DFT results

compound	method	remark	reaction threshold energy from thermochemistry at 0 K [eV]
dissociation of an isolated CH2Cl2 molecule into CH2Cl and Cl⁻ upon capture of a free electron	ωB97M-V//ωB97X-D3(BJ)	not checked against measurements	-0.22
dissociation of an isolated GeS2 molecule into GeS and S⁻ upon capture of a free electron	CCSD(T)//ωB97X-D3(BJ)	not checked against measurements	0.59